Computed values

polar o-phase (Pca21) Hf0.5Zr0.5O2 (001) layer between two grounded Ni (001) contacts, 4 cation planes thick, ordered alloy, fcc Ni strained to fit the film, abrupt single-domain model, polarization counted from cubic fluorite, planes counted from the interface that the polarization points away from by r²SCAN+rVV10 (remark: not checked against measurements) → local cation–anion polar displacement normal to the interface at cation plane 2 0.33 Å, local cation–anion polar displacement normal to the interface at cation plane 3 0.36 Å